Simulation summary

| Compound | Space group | System | Method | Result | observed |
|---|---|---|---|---|---|
| Al1 In1 N10 Sc8 | P-1 | - | DFT-PBE | lattice parameter a 5.499 angstrom; unit-cell parameter b 6.379 angstrom; length of lattice vector c 7.134 angstrom; mass density 4.669 g cm⁻³; average nearest-neighbour interatomic distance 2.202 angstrom | - |
| Hf1 Si2 Ti1 | Pmc2$_1$ | +0.75% biaxial strain in the (001) plane | DFT-PBE | lattice parameter a 3.747 angstrom; unit-cell parameter b 5.181 angstrom; length of lattice vector c 6.706 angstrom; mass density 7.208 g cm⁻³; average nearest-neighbour interatomic distance 2.549 angstrom; minimum first-shell coordination distance d$_{min}$ of Ti 2.656 angstrom | - |
| Al7 In1 N8 | P3m1 | - | DFT-PBEsol | lattice parameter a 3.159 angstrom; length of lattice vector c 20.45 angstrom; mass density 3.907 g cm⁻³; average nearest-neighbour interatomic distance 1.905 angstrom | - |
| BiSbTe3 | Cm | - | PBE+D3(BJ) | lattice parameter a 15.38 angstrom; unit-cell parameter b 4.277 angstrom; length of lattice vector c 9.637 angstrom; mass density 7.495 g cm⁻³; average nearest-neighbour interatomic distance 2.944 angstrom; conventional-cell β 94.21 degrees | - |
| rock-salt indium(III) nitride | Fm-3m | - | DFT-PBE | lattice parameter a 4.708 angstrom; mass density 8.198 g cm⁻³; average nearest-neighbour interatomic distance 2.354 angstrom; minimum first-shell coordination distance d$_{min}$ of In 2.354 angstrom; maximum distance from In to its first-shell neighbors 2.354 angstrom | InN (wurtzite, P63mc): density = 6.88 g/cm³ (300 K) |
| Ga3 N1 O3 | P6$_3$/m | -0.5% biaxial strain in the (0001) plane | DFT-PBEsol | lattice parameter a 8.200 angstrom; length of lattice vector c 3.120 angstrom; mass density 4.956 g cm⁻³; average nearest-neighbour interatomic distance 1.850 angstrom; minimum first-shell coordination distance d$_{min}$ of Ga 1.823 angstrom; maximum distance from Ga to its first-shell neighbors 1.886 angstrom | - |
| Al1 Bi1 O3 | Pmm2 | at 12 GPa | DFT-PBE | lattice parameter a 2.924 angstrom; unit-cell parameter b 3.691 angstrom; mass density 8.441 g cm⁻³; average nearest-neighbour interatomic distance 1.966 angstrom; minimum first-shell coordination distance d$_{min}$ of O 1.846 angstrom; maximum distance from O to its first-shell neighbors 2.271 angstrom | Al1 Bi1 O3 (perovskite, R3c) at ambient pressure: density = 8.201 g/cm³ (from unit-cell volume) |
| Bi3 Se1 Te2 | P3m1 | -4.5% uniaxial strain along [1-100] | PBE+D3(BJ) | lattice parameter a 4.220 angstrom; length of lattice vector c 23.79 angstrom; mass density 8.462 g cm⁻³; average nearest-neighbour interatomic distance 3.020 angstrom; minimum first-shell coordination distance d$_{min}$ of Se 2.884 angstrom; maximum distance from Se to its first-shell neighbors 3.096 angstrom | - |